Simulation summary

r²SCAN gives Ba2Nb2TeO10 [Pbca] an electron mass (along c) of 1.3 m_e and an electron mass (along a) of 1.9 m_e.
r2SCAN+rVV10 gives Cs2Pt3USe6 [Fmmm] an electron mass (along a) of 1.0 m_e, an electron mass (along c) of 1.6 m_e and an electron mass (along b) of 19 m_e.